Simulation summary

hexagonal MoSnS4 [P-6m2] by HSE03 → computed band-gap energy 0.40 eV
rhombohedral Ge2Si3C5 [R3m] by DFT-LDA → computed band-gap energy 0.00 eV
cubic BeY3PS4 [P-43m] by HSE06 hybrid DFT → computed band-gap energy 2.50 eV
CoNiCuIn [F-43m], on the lattice of CoNiCuAl by RPBE → computed band-gap energy 0.00 eV
In4Al4As7Sb [Pm], +1% biaxial strain in the (001) plane by PBE+D3 → computed band-gap energy 0.26 eV
InGaSe2, free-standing 2D crystal, lattice fixed to that of InGaS2 by HSE06@PBE → computed band-gap energy 2.50 eV
orthorhombic NiSi [Pnma], lattice fixed to that of TiSi by r2SCAN meta-GGA → computed band-gap energy 0.00 eV; vs expt.: unstrained NiSi (Pnma): band gap = 0 eV (metallic, no gap)
hexagonal Sc2InAlO6 [P-6m2], lattice fixed to that of Sc2YAlO6 by SCAN → computed band-gap energy 2.77 eV
tetragonal RbPb2Cl5 [I4/mcm], at p = 3 GPa by DFT (PBEsol) → computed band-gap energy 3.47 eV; vs expt.: RbPb2Cl5 (monoclinic, P21/c) at ambient pressure: band gap = 4.83 eV
rhombohedral Cu3TeS3Cl [R3m] by DFT (PBEsol) → computed band-gap energy 0.75 eV
orthorhombic GeSiO4 [Cmmm] by GW (G0W0 from PBE) → computed band-gap energy 5.54 eV
monoclinic SnSiO4 [P21/c], ε_biax = +1.2% in the (001) plane by GLLB-SC → computed band-gap energy 4.33 eV
Sr3Ti2SnO9 [P-3m1] by HSEsol → computed band-gap energy 3.99 eV
CuAu-I AlGaAs2, uniaxial [100] strain of +1%, laterally clamped by DFT-LDA → computed band-gap energy 0.92 eV
In4S3Se3 [P2/m] by r2SCAN+D3(BJ) → computed band-gap energy 0.52 eV
paraelectric LiNbO3 [R-3c], +0.5% biaxial strain in the (0001) plane by MS2 → computed band-gap energy 2.68 eV; vs expt.: unstrained LiNbO3 (trigonal, R3c): band gap = 4.0 eV
monoclinic InGaO3 [Cm], ε_biax = -3% in the (100) plane by DFT (PBE) → computed band-gap energy 1.17 eV; vs expt.: unstrained InGaO3 (β-Ga2O3 type, C2/m): band gap = 3.3 eV (approximate)
MgLa2O4 [I4/mmm] by DFT (PBEsol) → computed band-gap energy 2.43 eV
monoclinic Hf4CN3 [C2/m], C2/m-ordered, unlike-pair fraction 38% by r2SCAN meta-GGA → computed band-gap energy 0.00 eV
t-ZrO2, ε_biax = -1.2% in the (001) plane by GW (G0W0 from PBE) → computed band-gap energy 5.66 eV; vs expt.: unstrained ZrO2 (tetragonal, P42/nmc): band gap = 5.8 eV
rhombohedral ScAlO3 [R32], ε_biax = +1.5% in the (11-20) plane by AM05 → computed band-gap energy 4.29 eV
tetragonal PbF4 [I4/mmm], at p = 2 GPa by r2SCAN+D3(BJ) → computed band-gap energy 2.26 eV
galena (PbS) by HSEsol → computed band-gap energy 0.97 eV; vs expt.: band gap = 0.4 eV (298 K)
rhombohedral PtNi [R-3m] by SCAN → computed band-gap energy 0.00 eV; vs expt.: Pt0.5Ni0.5 (alloy, disordered fcc, Fm-3m): band gap = 0 eV (a metal, no gap)